Task: estimate the DFT (r2SCAN) result for tetragonal Cd4CsP3 (#123).
Answer: cell volume per atom 26.4 A^3/atom

Task: estimate the DFT (r2SCAN) result for BaSrNb2O6 (Fm-3m) (at 7.5 GPa) (remark: without LO-TO splitting).
Answer: highest phonon wavenumber at q = 0 (without LO–TO splitting) 773 1/cm